Computed values

At the HSE06 ΔSCF on r2SCAN geometries level, a Ga atom (with a share of the trapped electrons; neighbours O at 1.84, 1.84 and 1.89 Å; nearest metal In at 2.59 Å; 1.61 Å from the defect) at an O vacancy (charge 0; the missing O was bonded to 1 In, 1 Ga and 1 Zn; nearest metals Ga at 1.6 Å, Zn at 1.8 Å, In at 2.0 Å, Zn at 3.4 Å and Ga at 3.5 Å) in a-InGaZnO (In:Ga:Zn = 1:2:1) (remark: not checked against measurements; a learned potential made the glass) shows a Ga 2p BE shift vs. mean Ga BE of the defect-free film of -0.62 eV.
According to PBEsol ΔSCF on r2SCAN geometries, a nitrogen–vacancy defect pair (N_O–V_O) in InGaZnO4 (#10) (Ga and Zn ordered in rows, charge -1, on the O site with 2 Ga at 1.88 to 2.15 Å and 2 Zn at 1.97 Å and the O site with 2 Ga at 1.90 Å and 2 Zn at 1.99 to 2.34 Å, atom: Ga with 1 N at 1.86 Å and 3 O at 1.86 to 1.89 Å, 1.9 Å from the defect) (remark: such values missed their lab check, which had only other elements) has a ΔBE(Ga 2p) vs. defect-free bulk of -0.68 eV.
At the HSE06 ΔSCF on r2SCAN geometries level, a fluorine–gallium defect pair (F_O–Ga_Hf) in ordered Hf0.5Zr0.5O2 (#7) (polar orthorhombic phase, Hf and Zr in alternate (001) planes, charge 0, on the O site with 2 Hf at 2.04 to 2.13 Å and 1 Zr at 2.17 Å, atom: Ga with 6 O at 1.91 to 2.44 Å and 1 F at 2.42 Å, part of the defect) (remark: such values missed their lab check, which had only other elements) shows a Ga 2p BE shift referenced to the gallium-on-hafnium defect with charge -1 of 0.31 eV.
At the r2SCAN ΔSCF level, interstitial H next to interstitial H in wurtzite GaN (P63mc) (charge 0, atom: Ga with 4 N at 1.93 to 1.99 Å, 1.9 Å from the defect) (remark: such values missed their lab check, which had only other elements) shows a ΔBE(Ga 2p) vs. defect-free bulk of 0.08 eV, an initial-state term of ΔEB(Ga 2p) (defective minus perfect crystal) of 0.09 eV and a final-state relaxation contribution to the Ga 2p BE shift from the perfect-lattice value of -0.01 eV.
At the r2SCAN ΔSCF on HSE06 geometries level, a Ga atom (bonded to 4 N at 1.93 to 1.99 Å; 1.7 Å into the GaN from the interface) in a stack of Si3N4 on GaN(1-100) (remark: atoms' shifts narrowly missed their lab check; one small model of the interface) shows a Ga 2p CLS vs. mean BE inside GaN of 0.19 eV.
According to HSE06 ΔSCF on r2SCAN geometries, As on Ga's site next to a vacancy of Ga in zinc-blende GaAs (F-43m) (charge -1, atom: Ga with 4 As at 2.42 to 2.48 Å, 3.9 Å from the defect) (remark: such values missed their lab check, which had only other elements; one k-point can split like atoms by about 0.3 eV) has a ΔBE(Ga 2p) vs. defect-free bulk of -0.51 eV.
According to LAK ΔSCF on r2SCAN geometries, a Ga atom (neighbours O at 1.85, 1.90, 1.95 and 2.02 Å; H at 1.68 Å; nearest metal In at 3.11 Å; 1.68 Å from the defect) at an O vacancy holding one H (charge +1; as H on metal; the missing O was bonded to 1 In and 3 Ga; nearest metals Ga at 1.8 Å, In at 2.0 Å, Ga at 2.5 Å, Ga at 2.7 Å and Ga at 3.0 Å) in amorphous In-Ga-O with In:Ga = 1:1 (remark: not checked against measurements; a learned potential made the glass; without the cell's charged background, about 0.2 eV higher per unit of positive charge) has a Ga 2p BE shift vs. mean Ga BE of the defect-free film of 0.18 eV.
At the LAK ΔSCF on r2SCAN geometries level, a metal with a share of the trapped electrons at an O vacancy (charge 0) in a-InGaZnO (In:Ga:Zn = 5:1:6) (remark: not checked against measurements; a learned potential made the glass; some sites may ionize in a larger cell; some sites include a lasting rearrangement of the glass) shows an average Ga 2p binding energy shift for 6 sites occupied by Ga, with respect to the Ga average in the defect-free film of -0.56 eV, a minimum Ga 2p core-level shift (CLS) across 6 Ga sites, referenced to the mean Ga binding energy in the defect-free film of -0.97 eV, a highest gallium 2p binding-energy shift among the 6 sites occupied by gallium, with that element's mean in the defect-free film taken as zero of -0.31 eV, a 1σ scatter in ΔEB(Ga 2p) over 6 sites where the atom is Ga of 0.23 eV, an average In 3d binding energy shift for 15 sites occupied by In, with respect to the In average in the defect-free film of -0.32 eV and a minimum In 3d core-level shift (CLS) across 15 In sites, referenced to the mean In binding energy in the defect-free film of -0.78 eV.
At the HSE06 ΔSCF on r2SCAN geometries level, a Ga atom (with a share of the trapped electrons; neighbours O at 1.82, 1.86 and 1.90 Å; nearest metal In at 2.60 Å; 3.54 Å from the defect) at an O vacancy holding one H (charge -1; as H on metal; the missing O was bonded to 1 In, 1 Ga and 1 Zn; nearest metals Zn at 1.8 Å, In at 2.3 Å, Ga at 2.8 Å, Zn at 3.2 Å and Ga at 3.5 Å) in amorphous In-Ga-Zn oxide (In:Ga:Zn = 1:3:2) (remark: not checked against measurements; a learned potential made the glass; metals trap two of the electrons, and in HSE06 such forms are almost never as stable as charge +1; includes a lasting rearrangement of the glass; without the cell's charged background, about 0.2 eV higher per unit of positive charge) shows a Ga 2p BE shift vs. mean Ga BE of the defect-free film of -0.43 eV.
At the r2SCAN ΔSCF on HSE06 geometries level, a Ga atom (bonded to 3 O at 1.78 to 1.92 Å and 1 N at 1.97 Å; 2.5 Å from the defect's centre; 1.2 Å into the amorphous SiO2 from the interface at the N face (000-1) of GaN) at interstitial H (charge +1; 3.6 Å into the amorphous SiO2 from the interface at the N face (000-1) of GaN) in a stack of SiO2 on the polar faces of GaN (remark: atoms' shifts narrowly missed their lab check; one small model of the interface) shows a ΔEB(Ga 2p) relative to the same atom in the defect-free system of 1.25 eV.
According to LAK ΔSCF on r2SCAN geometries, a Ga atom (with a share of the trapped electrons; neighbours O at 1.88, 1.94, 1.95 and 1.99 Å; nearest metal Ga at 2.81 Å; 2.07 Å from the defect) at an O vacancy holding one H (charge -1; as H on metal; the missing O was bonded to 1 In and 3 Ga; nearest metals Ga at 1.5 Å, Ga at 2.1 Å, Ga at 2.1 Å, In at 2.3 Å and In at 3.5 Å) in amorphous In-Ga-O with In:Ga = 1:5 (remark: not checked against measurements; a learned potential made the glass; metals trap two of the electrons, and in HSE06 such forms are almost never as stable as charge +1; without the cell's charged background, about 0.2 eV higher per unit of positive charge) has a Ga 2p BE shift vs. mean Ga BE of the defect-free film of -0.40 eV.
According to HSE06 ΔSCF on r2SCAN geometries, the metal atom (of those within 4 Å) whose 1s level changes most at interstitial H (charge +1) in a-InGaZnO (In:Ga:Zn = 1:1:2) (remark: not checked against measurements; a learned potential made the glass; without the cell's charged background, about 0.2 eV higher per unit of positive charge) has an average Ga 2p binding energy shift for 7 sites occupied by Ga, with respect to the Ga average in the defect-free film of 0.15 eV, a minimum Ga 2p core-level shift (CLS) across 7 Ga sites, referenced to the mean Ga binding energy in the defect-free film of -0.23 eV and a highest gallium 2p binding-energy shift among the 7 sites occupied by gallium, with that element's mean in the defect-free film taken as zero of 0.26 eV.
According to HSE06 ΔSCF on r2SCAN geometries, a Ga atom (neighbours O at 1.79, 1.84 and 1.85 Å; H at 1.63 Å; nearest metal In at 3.11 Å; 1.63 Å from the defect) at an O vacancy holding one H (charge +1; as H on metal; the missing O was bonded to 2 In and 1 Ga; nearest metals Ga at 2.0 Å, In at 2.4 Å, In at 2.7 Å, In at 3.1 Å and In at 3.3 Å) in a-InGaZnO (In:Ga:Zn = 10:1:1) (remark: not checked against measurements; a learned potential made the glass; without the cell's charged background, about 0.2 eV higher per unit of positive charge) has a Ga 2p BE shift vs. mean Ga BE of the defect-free film of 0.05 eV.
According to LAK ΔSCF on r2SCAN geometries, a Ga atom (with a share of the trapped electrons; neighbours O at 1.91, 1.93 and 2.07 Å; nearest metal Ga at 2.58 Å; 1.48 Å from the defect) at an O vacancy (charge 0; the missing O was bonded to 3 Ga; nearest metals Ga at 1.5 Å, Ga at 1.7 Å, Ga at 2.2 Å, Ga at 3.3 Å and Ga at 3.5 Å) in amorphous Ga2O3 (remark: not checked against measurements; a learned potential made the glass) has a Ga 2p BE shift vs. mean Ga BE of the defect-free film of -0.05 eV.
At the r2SCAN ΔSCF level, a metal with a share of the trapped electrons at an O vacancy (charge 0) in amorphous Ga-Zn-O with Ga:Zn = 1:2 (remark: not checked against measurements; a learned potential made the glass; some sites include a lasting rearrangement of the glass) shows an average Ga 2p binding energy shift for 9 sites occupied by Ga, with respect to the Ga average in the defect-free film of -0.22 eV, a minimum Ga 2p core-level shift (CLS) across 9 Ga sites, referenced to the mean Ga binding energy in the defect-free film of -0.47 eV, a highest gallium 2p binding-energy shift among the 9 sites occupied by gallium, with that element's mean in the defect-free film taken as zero of 0.07 eV and a 1σ scatter in ΔEB(Ga 2p) over 9 sites where the atom is Ga of 0.18 eV.
According to HSE06 ΔSCF on r2SCAN geometries, a Ga atom (neighbours O at 1.83, 1.83 and 1.86 Å; H at 1.63 Å; nearest metal Zn at 3.02 Å; 1.63 Å from the defect) at an O vacancy holding one H (charge +1; as H on metal; the missing O was bonded to 1 Ga and 2 Zn; nearest metals Ga at 1.8 Å, Zn at 1.9 Å, Zn at 2.3 Å, Zn at 2.6 Å and Ga at 3.3 Å) in amorphous In-Ga-Zn oxide (In:Ga:Zn = 1:3:6) (remark: not checked against measurements; a learned potential made the glass; without the cell's charged background, about 0.2 eV higher per unit of positive charge) has a Ga 2p BE shift vs. mean Ga BE of the defect-free film of 0.47 eV.
At the HSE06 ΔSCF level, a Ga atom (bonded to 4 As at 2.45 Å; 2.1 Å into the GaAs from the interface) in a stack of pseudomorphic Al0.25Ga0.75As/GaAs(001) (remark: atoms' shifts narrowly missed their lab check; one small model of the interface; the alloy is an ordered stand-in) shows a Ga 2p CLS vs. mean BE inside GaAs of 0.00 eV.
At the HSE06 ΔSCF on r2SCAN geometries level, a Ga atom (with a share of the trapped electrons; neighbours O at 1.88, 1.89 and 1.95 Å; nearest metal Ga at 2.77 Å; 1.53 Å from the defect) at an O vacancy (charge 0; the missing O was bonded to 2 In and 2 Ga; nearest metals Ga at 1.5 Å, Ga at 1.9 Å, In at 2.4 Å, In at 2.5 Å and Zn at 3.5 Å) in a-InGaZnO (In:Ga:Zn = 4:2:3) (remark: not checked against measurements; a learned potential made the glass; it may ionize in a larger cell) shows a Ga 2p BE shift vs. mean Ga BE of the defect-free film of -0.65 eV.
According to HSE06 ΔSCF on r2SCAN geometries, a Ga atom (with a share of the trapped electrons; neighbours O at 1.86, 1.91 and 1.96 Å; nearest metal In at 3.05 Å; 1.78 Å from the defect) at an O vacancy (charge 0; the missing O was bonded to 1 In and 2 Ga; nearest metals In at 1.7 Å, Ga at 1.8 Å, Ga at 2.5 Å, Ga at 3.3 Å and In at 3.4 Å) in amorphous In-Ga-O with In:Ga = 2:1 (remark: not checked against measurements; a learned potential made the glass; includes a lasting rearrangement of the glass) has a Ga 2p BE shift vs. mean Ga BE of the defect-free film of -0.63 eV.
According to r2SCAN ΔSCF, a Ga atom (with a share of the trapped electrons; neighbours O at 1.83, 1.88 and 1.94 Å; nearest metal Ga at 2.48 Å; 1.69 Å from the defect) at an O vacancy (charge 0; the missing O was bonded to 1 In and 2 Ga; nearest metals Ga at 1.4 Å, Ga at 1.7 Å, In at 2.3 Å, Ga at 3.5 Å and Zn at 3.6 Å) in amorphous In-Ga-Zn oxide (In:Ga:Zn = 2:3:1) (remark: not checked against measurements; a learned potential made the glass) has a Ga 2p BE shift vs. mean Ga BE of the defect-free film of -0.29 eV.
According to HSE06 ΔSCF, a Ga atom (bonded to 5 O at 1.77 to 2.02 Å; 0.5 Å into the amorphous SiO2 from the interface) in a stack of amorphous SiO2 on β-Ga2O3(010) (remark: atoms' shifts narrowly missed their lab check; one small model of the interface; includes this model's interface dipole) has a Ga 2p core-level shift relative to the mean binding energy inside the β-Ga2O3 of 0.96 eV.
At the PBEsol ΔSCF on HSE06 geometries level, a Ga atom (bonded to 1 O at 1.90 Å and 3 N at 1.94 to 1.95 Å; 0.9 Å into the GaN from the interface at the Ga face (0001) of GaN) in a stack of Al2O3/GaN(0001) interface (remark: atoms' shifts narrowly missed their lab check; one small model of the interface; the glass has partly ordered) shows a Ga 2p CLS vs. mean BE inside GaN of 0.18 eV, a gallium 2p binding energy shift excluding final-state effects, measured from the average line inside the GaN of -0.06 eV and a final-state part of the Ga 2p CLS (vs. GaN interior mean) of 0.24 eV.
At the HSE06 ΔSCF on r2SCAN geometries level, a gallium–hydrogen defect pair (Ga_Si–H_i) in Si (charge 0, atom: Ga with 1 H at 1.72 Å and 3 Si at 2.35 to 2.37 Å, part of the defect) (remark: such values missed their lab check, which had only other elements; one k-point can split like atoms by about 0.3 eV) shows a Ga 2p BE shift referenced to the gallium-on-silicon defect with charge -1 of 1.05 eV.
According to HSE06 ΔSCF on r2SCAN geometries, a Ga atom (with a share of the trapped electrons; neighbours O at 1.90, 1.90 and 1.96 Å; H at 1.86 Å; nearest metal Ga at 2.43 Å; 1.58 Å from the defect) at an O vacancy holding one H (charge -1; as H on metal; the missing O was bonded to 3 Ga; nearest metals Ga at 1.6 Å, Ga at 1.8 Å, Ga at 2.1 Å, Ga at 3.4 Å and Ga at 3.4 Å) in amorphous Ga-Zn-O with Ga:Zn = 5:1 (remark: not checked against measurements; a learned potential made the glass; metals trap two of the electrons, and in HSE06 such forms are almost never as stable as charge +1; without the cell's charged background, about 0.2 eV higher per unit of positive charge) has a Ga 2p BE shift vs. mean Ga BE of the defect-free film of -0.32 eV.
According to r2SCAN ΔSCF, a Ga atom (neighbours O at 1.89, 1.90, 1.91 and 1.96 Å; H at 1.68 Å; nearest metal Zn at 3.04 Å; 1.68 Å from the defect) at interstitial H (charge -1; as H on metal; nearest metals Ga at 1.7 Å, In at 1.9 Å, Zn at 2.2 Å, Ga at 3.0 Å and In at 3.4 Å) in a-InGaZnO (In:Ga:Zn = 3:1:2) (remark: not checked against measurements; a learned potential made the glass; the structure isn't a minimum in HSE06; usually not the lowest form at this charge; without the cell's charged background, about 0.2 eV higher per unit of positive charge) has a Ga 2p BE shift vs. mean Ga BE of the defect-free film of -0.01 eV.
At the LAK ΔSCF on r2SCAN geometries level, a Ga atom (neighbours O at 1.82, 1.86 and 1.88 Å; H at 1.57 Å; nearest metal Zn at 3.04 Å; 1.57 Å from the defect) at interstitial H (charge -1; as H on metal; nearest metals Ga at 1.6 Å, Ga at 2.2 Å, Ga at 3.0 Å, Zn at 3.1 Å and Zn at 3.3 Å) in amorphous Ga-Zn-O with Ga:Zn = 1:1 (remark: not checked against measurements; a learned potential made the glass; usually not the lowest form at this charge; without the cell's charged background, about 0.2 eV higher per unit of positive charge) shows a Ga 2p BE shift vs. mean Ga BE of the defect-free film of -0.26 eV.
According to PBEsol ΔSCF on r2SCAN geometries, silicon substituting for gallium (Si_Ga) in CuAu-I ordered In0.5Ga0.5As (In and Ga in alternate (001) planes (the real alloy is mostly random), charge +1, atom: Ga with 4 As at 2.47 to 2.53 Å, 4.1 Å from the defect) (remark: such values missed their lab check, which had only other elements; one k-point can split like atoms by about 0.3 eV) has a ΔBE(Ga 2p) vs. defect-free bulk of 0.25 eV.
According to LAK ΔSCF on r2SCAN geometries, a Ga atom (neighbours O at 1.87, 1.87 and 1.89 Å; H at 1.54 Å; nearest metal In at 3.00 Å; 1.54 Å from the defect) at interstitial H (charge -1; as H on metal; nearest metals Ga at 1.5 Å, In at 2.3 Å, In at 2.9 Å, In at 3.1 Å and In at 3.3 Å) in a-InGaZnO (In:Ga:Zn = 2:1:1) (remark: not checked against measurements; a learned potential made the glass; usually not the lowest form at this charge; includes a lasting rearrangement of the glass; without the cell's charged background, about 0.2 eV higher per unit of positive charge) has a Ga 2p BE shift vs. mean Ga BE of the defect-free film of 0.27 eV.
According to LAK ΔSCF on r2SCAN geometries, a Ga atom (neighbours O at 1.88, 1.92, 1.93, 1.95 and 1.97 Å; nearest metal Ga at 2.93 Å; 2.12 Å from the defect) at an O vacancy (charge +2; the missing O was bonded to 3 Ga; nearest metals Ga at 1.8 Å, Ga at 2.1 Å, Ga at 2.3 Å, In at 2.8 Å and Ga at 3.3 Å) in a-InGaZnO (In:Ga:Zn = 1:4:1) (remark: not checked against measurements; a learned potential made the glass; includes a lasting rearrangement of the glass; without the cell's charged background, about 0.2 eV higher per unit of positive charge) has a Ga 2p BE shift vs. mean Ga BE of the defect-free film of 0.13 eV.
According to r2SCAN ΔSCF, a Ga atom (neighbours O at 1.82, 1.85, 1.86 and 1.86 Å; nearest metal Zn at 2.93 Å) in amorphous Ga-Zn oxide (Ga:Zn = 2:1) (defect-free, quenched sample 1) (remark: not checked against measurements; a learned potential made the glass) has a Ga 2p BE shift vs. mean Ga BE of the defect-free film of -0.49 eV.
According to r2SCAN ΔSCF, a Ga atom (with a share of the trapped electrons; neighbours O at 1.85, 1.87 and 1.90 Å; nearest metal In at 2.79 Å; 1.66 Å from the defect) at an O vacancy holding one H (charge -1; as H on metal; the missing O was bonded to 4 In; nearest metals Ga at 1.7 Å, In at 1.7 Å, In at 1.8 Å, In at 3.2 Å and Zn at 3.6 Å) in amorphous In-Ga-Zn oxide (In:Ga:Zn = 4:1:1) (remark: not checked against measurements; a learned potential made the glass; it may ionize in a larger cell; metals trap two of the electrons, and in HSE06 such forms are almost never as stable as charge +1; without the cell's charged background, about 0.2 eV higher per unit of positive charge) has a Ga 2p BE shift vs. mean Ga BE of the defect-free film of -0.64 eV.
At the r2SCAN ΔSCF on HSE06 geometries level, a Ga atom (bonded to 3 O at 1.75 to 1.83 Å and 1 F at 1.92 Å; bonded to the added F; 1.1 Å into the amorphous InGa3Zn2O8 from the interface) at an O vacancy with added F (charge +1; 0.8 Å into the amorphous InGa3Zn2O8 from the interface) in a stack of amorphous InGa3Zn2O8 with an amorphous HfO2 overlayer (remark: atoms' shifts narrowly missed their lab check; one small model of the interface; includes a wider rearrangement of the stack) shows a ΔEB(Ga 2p) relative to the same atom in the defect-free system of 0.79 eV.